tetragonal ordered AlSb0.5As0.5 in P-4m2, tellurium at the antimony position (Te(Sb)), alloy with an ordered atomic arrangement; DD-RSH-CAM + a hydrogenic model with r2SCAN's band mass (remark: spin-orbit coupling matters here, and is left out; this method missed its lab check); transition level above valence band (+1/0): 1.40 eV; transition level below conduction band (+1/0): 0.02 eV